an O vacancy with added 2 H near the interface of amorphous Al2O3 on amorphous SiO2, 2.1 Å into the amorphous Al2O3 from interface 1
functional: HSE06
remark: one site in one model; an unsure charge correction; a lower structure may be missing; not checked against measurements
ΔE_pass relative to H2 molecules, EF at mid-gap of a-Al2O3 (negative = exothermic): 0.31 eV